Computed values

Compound & Space group & Case & Functional & Remark & Result \\
\hline
GaAlNSb & Cc, No. 9 & - & PBEsol & without LO-TO splitting & highest zone-center phonon frequency 633 cm⁻¹ \\
Li2EuGeS4 & I-42m, No. 121 & Co-for-Li substitution, 1 in 8 & PBEsol & - & net spin moment of the cell 28 μB; largest spin moment on one atom 6.774 μB \\
Co3Ag2Cu2 & R3m, No. 160 & Ni-for-Cu substitution (site 2 of 2), 12.5% Ni & r2SCAN & - & density of states within about 0.4 eV of the Fermi level 0.630 states/eV per atom; spin polarisation near the Fermi level -55.21 %; net spin moment of the cell 22.9 μB; largest spin moment on one atom 2.033 μB \\
TaMoS2Se2 & P2/m, No. 10 & ultrathin sheet, 3 layers & r²SCAN+D3(BJ) & doubtful & work function 6.01 eV \\
La2CoRh3Pt6 & C2/m, No. 12 & - & r2SCAN & not the ground state & mean distance from Rh to its 8 nearest neighbours 2.661 Å; mean distance from Co to its 8 nearest neighbours 2.633 Å \\
IrCo6Ni & P-6m2, No. 187 & neutral Co vacancy defect (site 2 of 2), 24-atom cell, from the pure elements & optB88-vdW & doubtful: it includes the strain energy of another functional's geometry & formation energy 1.75 eV \\
Sr2TaO4 & I4/mmm & (100) surface, 4.0 Å film & MACE-MPA-0 (machine-learned potential) & - & surface energy 0.37 J/m² \\
MnPt3Cu(010) & Cmcm, No. 63 & 9.2 Å film & r2SCAN & not the ground state & surface energy 1.74 J/m² \\
Heusler ZrNi2Ga & Fm-3m, No. 225 & - & HSE06 & - & density of states within about 0.2 eV of the Fermi level 0.577 states/eV per atom; mean Fermi velocity 4.159 10⁵ m/s \\
ordered CdS0.25Se0.75 & Pmn21, No. 31 & Sb-for-Se substitution (site 1 of 2), 1 in 12 & HSE06 & - & calculated gap between filled and empty levels 0.672 eV; net spin moment of the cell 1 μB; largest spin moment on one atom 0.328 μB \\
Pb2CdSn3S6 & P-1 & In substituting for Cd, 1 in 4 & LDA & doubtful: it includes the strain energy of another functional's geometry & substitution energy 0.01 eV \\
CdAlSbSe(11-20) & R3m, No. 160 & 19.5 Å film & r2SCAN & - & calculated smallest direct gap 1.264 eV \\